Task: estimate the G0W0@r2SCAN result for SrZnGa (Imm2).
Answer: excited-electron lifetime at 2 eV from one-shot GW 5.4 fs, electron inelastic mean free path λ at 2 eV in the G0W0 approximation 2.5 nm, electron inelastic mean free path λ at 5 eV in the G0W0 approximation 0.9 nm, G0W0 hole lifetime at 2 eV 3.4 fs and hot-hole inelastic mean free path λ_h at 2 eV from one-shot GW 2.2 nm

Q: What does G0W0@r2SCAN give for half-Heusler MgCuSb?
A: The excited-electron lifetime at 2 eV from one-shot GW is 10.5 fs, the electron inelastic mean free path λ at 2 eV in the G0W0 approximation is 10.0 nm, the electron inelastic mean free path λ at 5 eV in the G0W0 approximation is 3.9 nm, the G0W0 hole lifetime at 2 eV is 10.2 fs and the hot-hole inelastic mean free path λ_h at 2 eV from one-shot GW is 8.3 nm.

Task: estimate the G0W0@r2SCAN result for Zr3InH2 (P4/mmm).
Answer: excited-electron lifetime at 2 eV from one-shot GW 6.9 fs, electron inelastic mean free path λ at 2 eV in the G0W0 approximation 2.93 nm, electron inelastic mean free path λ at 5 eV in the G0W0 approximation 0.5 nm, G0W0 hole lifetime at 2 eV 2.8 fs and hot-hole inelastic mean free path λ_h at 2 eV from one-shot GW 1.1 nm

Task: estimate the G0W0@r2SCAN result for Au3Tl2Te2 (I213).
Answer: excited-electron lifetime at 2 eV from one-shot GW 6.1 fs, electron inelastic mean free path λ at 2 eV in the G0W0 approximation 2.2 nm, electron inelastic mean free path λ at 5 eV in the G0W0 approximation 1.2 nm, G0W0 hole lifetime at 2 eV 21.2 fs and hot-hole inelastic mean free path λ_h at 2 eV from one-shot GW 5.8 nm

Task: estimate the G0W0@r2SCAN result for MoPt (P4/mmm).
Answer: excited-electron lifetime at 2 eV from one-shot GW 5.6 fs, electron inelastic mean free path λ at 2 eV in the G0W0 approximation 2.59 nm, electron inelastic mean free path λ at 5 eV in the G0W0 approximation 1.3 nm, G0W0 hole lifetime at 2 eV 8.9 fs and hot-hole inelastic mean free path λ_h at 2 eV from one-shot GW 4.7 nm

Task: estimate the G0W0@r2SCAN result for Mg2Pd2Ga (C2/c) (start: r²SCAN).
Answer: excited-electron lifetime at 2 eV from one-shot GW 8.3 fs, electron inelastic mean free path λ at 2 eV in the G0W0 approximation 6.7 nm, G0W0 hole lifetime at 2 eV 12.2 fs, hot-hole inelastic mean free path λ_h at 2 eV from one-shot GW 3.3 nm and electron inelastic mean free path λ at 5 eV in the G0W0 approximation 1.9 nm

Task: estimate the G0W0@r2SCAN result for HfGe (Cmcm).
Answer: excited-electron lifetime at 2 eV from one-shot GW 11.2 fs, electron inelastic mean free path λ at 2 eV in the G0W0 approximation 6.7 nm, electron inelastic mean free path λ at 5 eV in the G0W0 approximation 1.1 nm, G0W0 hole lifetime at 2 eV 10.6 fs and hot-hole inelastic mean free path λ_h at 2 eV from one-shot GW 4.4 nm

Q: What does G0W0@r2SCAN give for Pt5ZnP (P4/mmm)?
A: The excited-electron lifetime at 2 eV from one-shot GW is 11.6 fs, the electron inelastic mean free path λ at 2 eV in the G0W0 approximation is 8.4 nm, the electron inelastic mean free path λ at 5 eV in the G0W0 approximation is 2.5 nm, the G0W0 hole lifetime at 2 eV is 5.3 fs and the hot-hole inelastic mean free path λ_h at 2 eV from one-shot GW is 1.45 nm.